At the HSE06 on r²SCAN+rVV10 geometries level, a free-standing (111) slab of polar orthorhombic (Pca21) ZrO2 with 3 cation layers (polar axis [001], adsorbed species: OH⁻ (positive face) and H⁺ (negative face), 1 each per 46 Å²) (remark: this method missed its lab check; sensitive to the arrangement of H; the k-mesh can miss a band edge) shows an ionisation energy (from the bulk band edge, polarization's positive face) of 7.63 eV and an ionisation energy (from the bulk band edge, polarization's negative face) of 7.26 eV. According to one-shot HSE06 on r²SCAN+rVV10 orbitals and geometries, a substrate-free HfO2 film 8 cation layers thick, cut parallel to the (011) plane of the monoclinic P21/c crystal (2 O replaced by 2 F apiece on each surface per 37 Å² cell) (remark: not checked against measurements; the k-mesh can miss a band edge) has an ionisation energy (mean of both faces) of 10.51 eV, an electron affinity (mean of both faces) of 4.61 eV and a calculated band gap (counting any surface states) of 5.90 eV. At the r²SCAN+rVV10 level, a freestanding (110)-oriented tetragonal Hf0.5Zr0.5O2 (P42/nmc) thin film with a thickness of 4 cation layers (indices based on a 3.6 × 3.6 × 5.2 Å unit cell, Hf and Zr ordered on alternate planes, no adsorbates, symmetry fixed) (remark: the same calculation in HSE06 missed its lab check; keeps its phase only while its symmetry is held; the k-mesh can miss a band edge) shows an ionisation energy (from the bulk band edge, mean of both faces) of 8.32 eV.